r2SCAN+rVV10 predicts that Li1 Pu1 Se4 Zr1 [No. 74] has a nearest neighbours (Li–Se) of 2.55 Å, a nearest neighbours (Zr–Se) of 2.68 Å and a nearest neighbours (Pu–Se) of 2.88 Å.
r2SCAN+rVV10 gives Pd1 Rh2 Te6 [No. 162] a theoretical band gap of 0.00 eV.
HSE06 predicts that N1 Sn1 Sr3 [No. 194] has a sizes of the largest moments within atomic spheres (Sn) of 0.36 μB.
r²SCAN gives Ga3 Pt2 Sn1 Sr2 [No. 8] an interband ε2 (3 eV) of 10 and an interband ε2 (5 eV) of 6.1.
HSE06 gives Np1 O8 Pb1 Te2 [No. 12] a sizes of the largest moments within atomic spheres (Np) of 0.83 μB.
HSE06 predicts that Ca1 N2 Ti1 [No. 33] has a theoretical band gap of 3.10 eV.
r²SCAN gives HfZrTiNiPd3As4 [Pm] a mean Bader charge (Hf) of 1.70 e, a mean Bader charge (Zr) of 1.73 e, a mean Bader charge (Ti) of 1.44 e, a mean Bader charge (Ni) of -0.16 e, a mean Bader charge (Pd) of -0.47 e and a mean Bader charge (As) of -0.82 e.
r²SCAN gives Ag2 Mg3 Y3 [No. 189] a field gradient Vzz (Y) of 5.10 ×10²¹ V/m², a field gradient's asymmetry (Y) of 0.58, a field gradient Vzz (Mg) of -1.22 ×10²¹ V/m², a field gradient's asymmetry (Mg) of 0.69, a quadrupole coupling size (Mg) of 5.86 MHz and a highest NQR line (Mg) of 1.63 MHz.
r2SCAN+rVV10 gives La6BiTe5 [C2/m] a bulk modulus of 59 GPa.
r2SCAN+rVV10 predicts that Br5 La1 Pm1 [No. 11] has a distance to the next valence band of its spin of 0.00 eV.
r²SCAN predicts that LaY4Ag [P4/mmm] has a plasma frequency of 2.80 eV, a rms Fermi velocity of 3.34 ×10⁵ m/s, a resistivity times mean free path of 22.2 ×10⁻¹⁶ Ω m², a lowest plasma frequency of 1.29 eV, a highest plasma frequency of 3.30 eV and a resistivity times mean free path along best axis of 16.2 ×10⁻¹⁶ Ω m².
r²SCAN gives Cu1 Dy1 Pb1 Se3 [No. 62] a hole mass (along b) of 0.46 m_e, a hole mass (along a) of 1.6 m_e and a hole mass (along c) of 2.0 m_e.